Calculated properties

B19′ TiPd (010) surface, 11.3 Å film by DFT-HSE06 => WF 4.01 eV
monoclinic BaPd8P2 (001) surface [C2/m], 22.5 Å film by HISS => WF 4.84 eV